{"compound": "Ba3Sc2Bi4", "space_group": "C2/m", "system": "-1.5% biaxial strain in the (100) plane", "method": "DFT (r2SCAN)", "longest distance from Sc to its first shell of neighbours [Å]": 2.998, "strain normal to the (100) plane [%]": 1.212}
{"compound": "rhombohedral CuPdSn6", "space_group": "R-3, no. 148", "method": "hybrid DFT (HSE06)", "density of states within about 0.2 eV of the Fermi level [states/eV per atom]": 0.277}
{"compound": "hexagonal Zr3PtNiZnAl3", "space_group": "P-6, no. 174", "method": "MACE-MPA-0 (machine-learned potential)", "formation energy [eV/atom]": -0.7}
{"compound": "monoclinic FePd4Pt4", "space_group": "C2/m, no. 12", "system": "constrained to the FePd4Ni4 lattice", "method": "DFT (r2SCAN)", "magnetic moment [μB/atom]": 0.6}
{"compound": "trigonal Pb5MgSe3Te3", "space_group": "P3m1, no. 156", "system": "constrained to the Pb5CdSe3Te3 lattice", "method": "hybrid DFT (HSE06)", "mean distance to the nearest neighbour [Å]": 3.095, "mean distance from the Mg site to its 6 nearest neighbours [Å]": 2.906}
{"compound": "alpha-O", "space_group": "C2/m, no. 12", "system": "initial space group C2/m", "method": "r2SCAN+D3(BJ)", "largest spin moment on one atom [μB]": 0.659}
{"compound": "orthorhombic Cu2Sc4AsPSe4", "space_group": "C222, no. 21", "method": "DFT (PBEsol)", "formation energy [eV/atom]": -0.9}
{"compound": "tetragonal Rb2CuAuI6", "space_group": "I4/mmm, no. 139", "method": "vdW-DF-C09", "volume [Å³/atom]": 37}